Computed values

When RuY3O7 [C2221, orthorhombic] is calculated with r2SCAN and HSE06, the elastic stiffness C11 is 170 GPa, the elastic stiffness C12 is 79.3 GPa, the elastic stiffness C13 is 113 GPa, the elastic stiffness C22 is 287 GPa, the elastic stiffness C23 is 120 GPa and the elastic stiffness C33 is 320 GPa.